When AlCu<sub>2</sub>InO<sub>4</sub> (P-3m1) is calculated with DFT (r2SCAN), the E<sub>f</sub> is -1.70 eV per atom.

When AlAs<sub>2</sub>In<sub>5</sub>P<sub>4</sub> (Pmm2) is calculated with DFT (r2SCAN), the E<sub>f</sub> is -0.42 eV per atom.

We ran DFT-PBE on GeSiTi<sub>2</sub> (C2/m) and found that its B<sub>0</sub> is 123 GPa.

We ran LAK on zirconium orthogermanate (I4<sub>1</sub>/a) (remark: doubtful: it includes the strain energy of another functional's geometry) and found that its E<sub>f</sub> is -2.86 eV per atom.